- boron-doped wurtzite GaN (20.8% of cation sites), fully relaxed, single Ga38B10N48 SQS: GGA-PBEsol (remark: not checked against measurements) clamped static relative permittivity perpendicular to the c axis 10.28, static relative permittivity εr along c at constant strain 12.85
- MoP (31-44) twin boundary (WC type): r²SCAN + Landauer transport (remark: this method missed its lab check on pure metals' clean boundaries) RA 1.81 fΩ m², 1 − T̄ (T̄ = mean electron transmission probability) 55.6 %, Landauer–Büttiker conductance per unit area 0.3069 ×10¹⁵ S/m²
- gas-phase DEA pathway from La(OH)2 to the fragment anion OH⁻ and its neutral counterpart La(OH): B2GP-PLYP-D3(BJ)//ωB97X-D3(BJ) (remark: not checked against measurements) thermodynamic threshold (T = 0 K) 3.43 eV
- RP-phase Sr2TiO4 co-doped with 2 La at the Sr site and 2 Al at the Ti site per 4 f.u., lowest arrangement found, stress-free, space group Pmma: HSE06 on r²SCAN+rVV10 geometries (remark: not checked against measurements) calculated bandgap energy 4.75 eV